Computed values

* C6H6ClN (No. 14): r²SCAN+rVV10 2p orbital population per C atom (occupied states) 2.9, carbon 2p band centre (filled states only, valence band top at zero) -4.56 eV, 1s orbital population per H atom (occupied states) 0.7, hydrogen 1s band centre (filled states only, valence band top at zero) -5.54 eV, 2p orbital population per N atom (occupied states) 3.6, nitrogen 2p band centre (filled states only, valence band top at zero) -2.94 eV
* Pt5Sc4 (No. 193): r2SCAN meta-GGA 3d orbital population per Sc atom (occupied states) 1.8, centre of gravity of the occupied Sc 3d states with respect to the Fermi energy -3.01 eV, 5d orbital population per Pt atom (occupied states) 9.0, centre of gravity of the occupied Pt 5d states with respect to the Fermi energy -3.55 eV
* Ba2Si3SnZn4 (No. 99): r2SCAN meta-GGA 5p orbital population per Sn atom (occupied states) 3.8, centre of gravity of the occupied Sn 5p states with respect to the Fermi energy -2.80 eV, 3p orbital population per Si atom (occupied states) 3.8, centre of gravity of the occupied Si 3p states with respect to the Fermi energy -2.97 eV
* SnV4S8 (F-43m): r2SCAN meta-GGA 5s orbital population per Sn atom (occupied states) 1.2, tin 5s band centre (filled states only, valence band top at zero) -9.08 eV, 5p orbital population per Sn atom (occupied states) 1.9, 3d orbital population per V atom (occupied states) 3.7, vanadium 3d band centre (filled states only, valence band top at zero) -1.93 eV, 3p orbital population per S atom (occupied states) 4.6
* BaSrBiNbO6 (P222): r2SCAN meta-GGA 4d orbital population per Nb atom (occupied states) 2.6, niobium 4d band centre (filled states only, valence band top at zero) -4.38 eV, 2p orbital population per O atom (occupied states) 5.1, oxygen 2p band centre (filled states only, valence band top at zero) -2.90 eV
* Ba3Cu2F12 (No. 58): r2SCAN meta-GGA 5p orbital population per Ba atom (occupied states) 6.0, barium 5p band centre (filled states only, valence band top at zero) -8.97 eV, 3d orbital population per Cu atom (occupied states) 8.7, copper 3d band centre (filled states only, valence band top at zero) -3.66 eV, 2p orbital population per F atom (occupied states) 5.7, fluorine 2p band centre (filled states only, valence band top at zero) -2.14 eV
* Hf2Pd9Sc (No. 123): r2SCAN meta-GGA 3d orbital population per Sc atom (occupied states) 1.7, centre of gravity of the occupied Sc 3d states with respect to the Fermi energy -2.66 eV, 5d orbital population per Hf atom (occupied states) 2.7, centre of gravity of the occupied Hf 5d states with respect to the Fermi energy -3.30 eV, 4d orbital population per Pd atom (occupied states) 9.3, centre of gravity of the occupied Pd 4d states with respect to the Fermi energy -3.15 eV
* Cs2TlNbS4 (C2/m): r²SCAN+rVV10 5p orbital population per Cs atom (occupied states) 6.0, cesium 5p band centre (filled states only, valence band top at zero) -7.62 eV, 6s orbital population per Tl atom (occupied states) 1.9, thallium 6s band centre (filled states only, valence band top at zero) -3.73 eV, 6p orbital population per Tl atom (occupied states) 1.0, 4d orbital population per Nb atom (occupied states) 3.9